tantalum disilicide (space group P6_222, no. 180), boron trapped by the tantalum vacancy, B next to 4 Si
functional: DFT-r2SCAN
shortest boron-silicon distance: 1.98 angstrom
distance from B to the nearest occupied ideal Si lattice site: 1.65 angstrom
distance from B to the nearest Ta vacancy: 2.7 angstrom

zirconium disilicide (space group Cmcm, no. 63), interstitial B (B_i) diffusion, at rest B takes a site of Si and pushes that atom out, at the highest saddle for diffusion in three dimensions, B next to 3 Si and 3 Zr
functional: DFT-r2SCAN
shortest boron-silicon distance: 1.94 angstrom
shortest boron-zirconium distance: 2.25 angstrom
separation of the boron atom from the closest ideal B-neighboring silicon lattice site: 1.69 angstrom